C₃≡Si• centre near the nitrided SiO2/4H-SiC interfaces on the polar faces, 0.7 Å into the 4H-SiC from interface 1, the Si face, (0001), of 4H-SiC against nitrided SiO2, total charge -1, reaction: Si-H → bare Si + H in a nearby bond
functional: hybrid DFT (HSE06)
remark: one path at one site in one model; this method missed its lab check
energy of the transition state relative to the neutral passivated site alone and an electron at the conduction edge of 4H-SiC: 4.33 eV
energy of the final state relative to the neutral passivated site alone and an electron at the conduction edge of 4H-SiC: 4.29 eV